Simulation summary

Crystal; Symmetry; System; Functional; Remark; Work function φ [eV]
tetragonal V4Fe5Ga intermetallic; P4/mmm; (110) facet, 4.0 Å thick film; GGA-PBEsol; doubtful; 4.69
YZrCo2; P4/mmm; (110) surface, 6.8 Å film; DFT-LDA; -; 3.87
HfZrCSb; P-3m1; (11-20) surface, 8.5 Å film; r2SCAN+SOC; -; 3.96
hafnium tantalum selenide Hf2TaSe6; -; Hf_Ta^{0} center in a sheet, periodic cell with 36 atoms; r2SCAN+SOC; -; 5.00